Experiment gives NiSe (phase not stated) a formation enthalpy of -0.306 eV/atom (298 K). With r2SCAN meta-GGA, we obtain for millerite-type nickel selenide a ΔEf of -0.3 eV atom⁻¹. Calculations on Li6O2BrCl (P4/mmm) (1 + 1 superlattice) with DFT (PBEsol) yield an average ε∞ of 3.471, an orientationally averaged refractive index in the long-wavelength limit of 1.863 and a Δn (ne − no) of -0.004. With HSE06@PBE, we obtain for Sn4SSeTe2 (Pm) a theoretical bandgap energy of 0.7 eV. With r2SCAN meta-GGA, we obtain for tungsten mononitride (P63/mmc) an electronic DOS in a window of about ±0.4 eV centered on the Fermi energy of 0.417 states/eV per atom. Calculations on a sheet of BiSbSTe2 (two layers, turned 180°, Te over Te) with r2SCAN+D3(BJ) yield a lattice parameter along the a axis of 4.191 Å, an average nearest-neighbor distance of 2.925 Å, an out-of-plane distance between the outermost atoms of 17.35 Å and a center-to-center interlayer distance of 10.14 Å. Calculations on Mg3Zn3SSe5 (Cm) (2 + 2 superlattice) with DFT (PBE) yield a ΔEf of -1.0 eV atom⁻¹. With DFT (PBEsol), we obtain for BaSrAl8 (P4/nmm) (2 + 2 superlattice) an electronic DOS in a window of about ±0.4 eV centered on the Fermi energy of 0.271 states/eV per atom. With DFT (PBE), we obtain for Ti2TaNbSi2Ge2 (Pmm2) (1 + 1 superlattice) a ΔEf of -0.3 eV atom⁻¹.